DFT results

compound	case	theory	remark	result
Ir(100) + 13.6 S/nm² (adsorbed on the bare surface)	reaction 1/2 S2(g) → S(surface), simulation cell with a 1.18 nm² cross-section parallel to the surface	r2SCAN+rVV10	this method missed its lab check; a rebuilt layer, which a real surface needn't reach	mean reaction energy (from zero up to this coverage) -2.06 eV; mean reaction energy (from 10.2 per nm² up to this coverage) -0.38 eV
Br-covered CoSi<sub>2</sub>(111), Si-Co-Si trilayer terminated (8.2 Br per nm², starting from the bare surface)	reaction Br(g) → Br(surface), simulation cell with a 1.10 nm² cross-section parallel to the surface	RPBE//r2SCAN+rVV10	not checked against measurements	mean reaction energy (from zero up to this coverage) -2.32 eV
H-terminated Ge(111) (one H per top Ge atom) with 2.4 H per nm² replaced by F	reaction H(surface) + HF(g) → F(surface) + H2(g), simulation cell with a 1.25 nm² cross-section parallel to the surface	HSE06//r2SCAN+rVV10	r2SCAN+rVV10 missed its lab check on metals	mean reaction energy (from zero up to this coverage) -0.20 eV; mean reaction energy (from 0.8 per nm² up to this coverage) -0.19 eV
HF-dosed β-Si<sub>3</sub>N<sub>4</sub>(10-10) with 4.5 nm⁻² NH<sub>2</sub> and 4.5 nm⁻² NH, at HF coverage 6.0 nm⁻²	reaction HF(g) → HF(surface, split or whole), simulation cell with a 1.32 nm² cross-section parallel to the surface	RPBE//r2SCAN+rVV10	not checked against measurements	mean reaction energy (from zero up to this coverage) -1.12 eV; mean reaction energy (from 4.5 per nm² up to this coverage) -0.76 eV